With hybrid DFT (HSE06), we obtain for SrZnMn(PO4)2 in P-1 a computed band gap of 4.93 eV. Calculations on C20H13IO2S in P-1 with hybrid DFT (HSE06) yield a computed band gap of 3.67 eV.